Computed values

Mo(110) surface with a 1/2 ML (2×1) oxygen overlayer in threefold sites, surface Mo atom (bonded to 2 O and 10 Mo, and to N of the adsorbate; 1.0 Å below the adsorbate-free surface's top heavy atom) beside intact adsorbed NO, areal coverage of 0.89 per square nanometer | r2SCAN on r2SCAN+rVV10 geometries (remark: a bond of the surface opens) | Bader charge of Mo (ground state) 0.98 e | Bader charge of Mo (with the core hole, counting its charge) 0.51 e